gaseous SiCl3(dmae), name: trichloro(2-dimethylaminoethoxy)silane | G0W0@ωB97X-D3(BJ)//ωB97X-D3(BJ) (remark: not checked against measurements) | binding energy of occupied level 22 counted down from the HOMO, degenerate levels counted once 21.8 eV | binding energy of occupied level 23 counted down from the HOMO, degenerate levels counted once 23.2 eV | binding energy of occupied level 24 counted down from the HOMO, degenerate levels counted once 24.4 eV | binding energy of occupied level 25 counted down from the HOMO, degenerate levels counted once 25.1 eV | binding energy of occupied level 26 counted down from the HOMO, degenerate levels counted once 26.1 eV | binding energy of occupied level 27 counted down from the HOMO, degenerate levels counted once 28.9 eV
gaseous GeMe3(OCH2CF3), name: trimethyl(2,2,2-trifluoroethoxy)germane | G0W0@ωB97X-D3(BJ)//ωB97X-D3(BJ) (remark: not checked against measurements) | binding energy of occupied level 22 counted down from the HOMO, degenerate levels counted once 38.1 eV | binding energy of occupied level 23 counted down from the HOMO, degenerate levels counted once 40.7 eV